DFT results

A surface Ta atom (bonded to H and 10 Ta; level with the adsorbate-free surface's top heavy atom; one of 4 alike) beside reacted B2H6 (split into 2 × BH2 (on Ta) and 2 × H (on Ta)) on adsorbate-free Ta (110) facet (surface coverage 0.81 nm⁻²) was studied in PBEsol ΔSCF on r²SCAN+rVV10 geometries (remark: its lab check passed, but had no case like this; other products may be lower), where its Ta 4f7/2 binding energy (referenced to the Fermi level, calibrated to one measured line) equals 21.99 eV and its Ta 4f7/2 chemical shift referenced to the substrate's own Ta 4f7/2 line equals 0.42 eV.